Computed values

PBEsol ΔSCF on r2SCAN geometries gives Cl on As's site in zinc-blende GaAs (space group F-43m) (charge +2, atom: Ga with 3 As at 2.41 Å and 1 Cl at 2.77 Å, 2.8 Å from the defect) (remark: such values missed their lab check, which had only other elements; one k-point can split like atoms by about 0.3 eV) a ΔBE(Ga 2p) vs. defect-free bulk of 0.90 eV. PBEsol ΔSCF on r2SCAN geometries gives Vac_Ga–S_N in wurtzite gallium nitride (space group P6_3mc) (charge -2, atom: Ga with 3 N at 1.92 to 1.94 Å and 1 S at 2.25 Å, 2.3 Å from the defect) (remark: such values missed their lab check, which had only other elements) a ΔBE(Ga 2p) vs. defect-free bulk of -0.49 eV. HSE06 ΔSCF on r2SCAN geometries predicts that a Ga atom (with a share of the trapped electrons; neighbours O at 1.92, 1.94 and 1.96 Å; nearest metal In at 2.74 Å; 1.7 Å from the defect) at an O vacancy holding one H (charge -1; as H on metal; the missing O was bonded to 1 In and 2 Ga; nearest metals Ga at 1.7 Å, In at 1.8 Å, Ga at 2.3 Å, Ga at 3.2 Å and Ga at 3.3 Å) in amorphous In-Ga-Zn oxide (In:Ga:Zn = 1:4:1) (remark: not checked against measurements; a learned potential made the glass; metals trap two of the electrons, and in HSE06 such forms are almost never as stable as charge +1; without the cell's charged background, about 0.2 eV higher per unit of positive charge) has a Ga 2p chemical shift in binding energy, referenced to the average of all Ga sites in the defect-free film of -0.58 eV. r2SCAN ΔSCF predicts that a Ga atom (neighbours O at 1.82, 1.84 and 1.88 Å; H at 1.63 Å; nearest metal In at 2.89 Å; 1.63 Å from the defect) at interstitial H (charge -1; as H on metal; nearest metals Ga at 1.6 Å, In at 2.1 Å, Zn at 2.6 Å, Zn at 3.2 Å and Zn at 3.3 Å) in a-InGaZnO4 (cooling rate 3 K/ps) (remark: not checked against measurements; a learned potential made the glass; usually not the lowest form at this charge; includes a lasting rearrangement of the glass; without the cell's charged background, about 0.2 eV higher per unit of positive charge) has a Ga 2p chemical shift in binding energy, referenced to the average of all Ga sites in the defect-free film of -0.09 eV. HSE06 ΔSCF on r2SCAN geometries gives a Ga atom (neighbours O at 1.89, 1.92, 1.99 and 2.08 Å; H at 1.58 Å; nearest metal Zn at 2.88 Å; 1.58 Å from the defect) at an O vacancy holding two H (charge 0; as two H on metals; the missing O was bonded to 2 Ga and 1 Zn; nearest metals Ga at 1.9 Å, Zn at 1.9 Å, Ga at 2.2 Å, Ga at 2.8 Å and In at 3.6 Å) in amorphous InGaZnO_x (In/Ga/Zn molar ratio 2/1/1) (remark: not checked against measurements; a learned potential made the glass; includes a lasting rearrangement of the glass) a Ga 2p chemical shift in binding energy, referenced to the average of all Ga sites in the defect-free film of -0.31 eV. HSE06 ΔSCF on r2SCAN geometries predicts that a Ga atom (neighbours O at 1.87, 1.88 and 1.92 Å; H at 1.59 Å; nearest metal Zn at 2.85 Å; 1.59 Å from the defect) at an O vacancy holding two H (charge +2; as one H on metal and a hydroxyl; the missing O was bonded to 1 Ga and 3 Zn; nearest metals Ga at 1.7 Å, Zn at 2.1 Å, Zn at 2.2 Å, Zn at 2.7 Å and Ga at 3.0 Å) in amorphous InGaZnO_x (In/Ga/Zn molar ratio 1/3/2) (remark: not checked against measurements; a learned potential made the glass; includes a lasting rearrangement of the glass; without the cell's charged background, about 0.2 eV higher per unit of positive charge) has a Ga 2p chemical shift in binding energy, referenced to the average of all Ga sites in the defect-free film of 0.50 eV. HSE06 ΔSCF on r2SCAN geometries gives a Ga atom (neighbours O at 1.85, 1.86 and 1.88 Å; H at 1.70 Å; nearest metal Ga at 3.14 Å; 1.7 Å from the defect) at an O vacancy holding one H (charge +1; as H on metal; the missing O was bonded to 2 Ga and 1 Zn; nearest metals Ga at 1.8 Å, Ga at 2.1 Å, Ga at 3.2 Å, Zn at 3.4 Å and Zn at 3.4 Å) in amorphous InGaZnO_x (In/Ga/Zn molar ratio 1/1/2) (remark: not checked against measurements; a learned potential made the glass; includes a lasting rearrangement of the glass; without the cell's charged background, about 0.2 eV higher per unit of positive charge) a Ga 2p chemical shift in binding energy, referenced to the average of all Ga sites in the defect-free film of 0.66 eV. LAK ΔSCF on r2SCAN geometries gives a Ga atom (with a share of the trapped electrons; neighbours O at 1.92, 2.04 and 2.27 Å; nearest metal Ga at 2.49 Å; 4.92 Å from the defect) at interstitial H (charge -1; as a hydroxyl; nearest metals Ga at 2.3 Å, Ga at 2.5 Å, Ga at 2.6 Å, Ga at 2.9 Å and Ga at 3.2 Å) in am-Ga2O3 (remark: not checked against measurements; a learned potential made the glass; metals trap two of the electrons, and in HSE06 such forms are almost never as stable as charge +1; includes a lasting rearrangement of the glass; without the cell's charged background, about 0.2 eV higher per unit of positive charge) a Ga 2p chemical shift in binding energy, referenced to the average of all Ga sites in the defect-free film of -0.96 eV.